Cu4MnSi2S7 [C2] / WC / highest spin magnetic moment among all atomic sites: 4.464 μ_B
monoclinic CeNbO4 / SOGGA / highest spin magnetic moment among all atomic sites: 0.775 μ_B
Tl6Fe2O5 [Cm], fixed K6Fe2O5 cell / PBEsol / highest spin magnetic moment among all atomic sites: 2.845 μ_B
K2BaIrO4 [I-4m2], -2% biaxial strain in the (001) plane / optB88-vdW / highest spin magnetic moment among all atomic sites: 1.509 μ_B
TlCdCrCl6 [P312] / rSCAN / highest spin magnetic moment among all atomic sites: 2.753 μ_B
La5V2O12 [C2/m], magnetic moments reversed on every other (110) plane / HSE06 / highest spin magnetic moment among all atomic sites: 0.749 μ_B
Ba6Ni5O15 [R32], +2% (10-10) biaxial strain, out-of-plane dimension fixed / PBEsol / highest spin magnetic moment among all atomic sites: 1.484 μ_B / energy relative to the unstrained structure: 8.014 meV/atom / mean in-plane normal stress in the tension-positive convention: 4.885 GPa
LaCrH6 [R-3m] / TM / highest spin magnetic moment among all atomic sites: 2.754 μ_B
Pb2MnZnO2SeS [P3m1] / vdW-DF-cx / highest spin magnetic moment among all atomic sites: 4.432 μ_B
CrAl [Fd-3m], -1.5% biaxial strain parallel to (110) / PBEsol+SOC / highest spin magnetic moment among all atomic sites: 1.188 μ_B / magnitude of the largest atomic orbital magnetic moment: 0.003 μ_B
GdVO4 [I41/amd], uniaxially strained by +1.5% along [110], zero transverse strain / r²SCAN / highest spin magnetic moment among all atomic sites: 6.751 μ_B
KAgMnCl6 [P312] / HSE06 / highest spin magnetic moment among all atomic sites: 3.269 μ_B